First-principles data

## ZrO2, (100) film, about 8 Å thick, with Se for the outermost O
MS2 results
IP: 6.68 eV

## cadmium chloride [R3̄m], two-dimensional crystal, 2-layer slab
PBEsol+D3(BJ) results
IP: 7.96 eV

## (010) RbK₅Cl₆ surface [C2/m], 6.7 Å thick layer
PBEsol results
IP: 5.68 eV

## (112̄0) ordered Cd₀.₅Mg₀.₅Te surface [P3m1], 11.4 Å thick layer
LDA results
IP: 5.75 eV

## (100) indium(I) chloride surface [Cmcm], 4.3 Å thick layer
HSE06@PBE results
IP: 6.04 eV

## Ga2SeS [Cm], sheet, 2 layers
PBE0@PBE results
remark: doubtful
IP: 6.29 eV

## tetradymite-type Bi₂Te₂Se, two-dimensional crystal, 3-layer slab
vdW-DF2 results
IP: 5.51 eV

## (112̄0) ordered Mg₀.₅Zn₀.₅O surface [R3m], 8.1 Å thick layer
PBE+D3(BJ) results
IP: 5.21 eV

## boron nitride [P6̄m2], two-dimensional crystal, 2-layer slab
LDA results
remark: doubtful
IP: 6.17 eV

## (110) Cs₂Ni₃Se₄ surface [Fmmm], 5.4 Å thick layer
PBE results
IP: 2.88 eV

## (112̄0) InAlAsSb surface [P3m1], 8.6 Å thick layer
LDA results
IP: 5.13 eV

## ordered InSe₀.₅S₀.₅ [P6₃mc], two-dimensional crystal, 1-layer-thick film
PBE+D3(BJ) results
remark: doubtful
IP: 6.09 eV